Calculated properties

[r2SCAN] Zr-Ir-Zn compound ZrIr4Zn (space group No. 123): ρ_calc = 17.22 g/cm³, formation energy with respect to competing phases = 43 meV atom⁻¹, energy of cohesion = 6.51 eV atom⁻¹, DOS at the Fermi level = 0.75 per eV per atom
[PBEsol] NiPd2Au (space group P4/mmm): maximum on-site magnetic moment = 0.67 Bohr magnetons, saturation magnetization = 0.20 T, abs(P(EF)) = 67 %, energy advantage of parallel spin alignment over the best alternative arrangement = 23 meV per magnetic atom
[r2SCAN] Sc-Hg-In compound ScHgIn (space group No. 194) (remark: the magnetic order is undecided): magnetic moment per atom = 0.00 μB/atom
[r2SCAN+U] Ni2MnTiO6 (nickel manganese titanium oxide) (space group No. 146), (10-14) surface (remark: may be polar): E_surf = 1.59 J m⁻²
[r2SCANh] In4Cs4Si4O15 (space group No. 1): calculated minimum direct band gap = 3.13 eV, ρ_calc = 4.84 g/cm³
[PBEsol] Ti4MnAl3 (space group P4/mmm), (001) surface: E_surf = 2.19 J m⁻²
[r2SCAN+rVV10] BeCdSn2As4 (beryllium cadmium tin arsenide) (space group No. 121): shear elastic modulus = 35 GPa, E-modulus = 89 GPa
[r2SCAN+rVV10] Sb3Te5 (space group C2/m): ρ_calc = 6.34 g/cm³, formation energy with respect to competing phases = 6 meV atom⁻¹, energy of cohesion = 2.73 eV atom⁻¹
[HSEsol] NO6Zr2PF6 (space group No. 109): calculated minimum direct band gap = 4.38 eV, calculated Eg (with SOC) = 4.36 eV, ρ_calc = 2.14 g/cm³, formation energy with respect to competing phases = 84 meV atom⁻¹
[r2SCAN] YNb3C3 (yttrium niobium carbide) (space group No. 12): calculated Eg = 0.00 eV
[r2SCAN+U+rVV10] CuCoSc2O5 (copper cobalt scandium oxide) (space group No. 156): ρ_calc = 4.64 g/cm³, formation energy with respect to competing phases = 125 meV atom⁻¹
[r2SCAN+rVV10] ZrSe2S (space group P21/m), (001) surface: E_surf = 0.18 J m⁻²
[r2SCAN] CsLiMgH4 (space group R3m): E_f = -0.34 eV atom⁻¹
[r2SCAN] Y-Mn-Ni compound Y2MnNi3 (space group No. 164): E_f = -0.27 eV atom⁻¹
[r2SCAN+rVV10] Co2B2O3Se3 (space group No. 143): ρ_calc = 4.77 g/cm³, formation energy with respect to competing phases = 78 meV atom⁻¹, energy of cohesion = 5.31 eV atom⁻¹, DOS at the Fermi level = 0.16 per eV per atom
[r2SCAN+rVV10] Mo5S16 (molybdenum sulfide) (space group No. 1): E_f = -0.67 eV atom⁻¹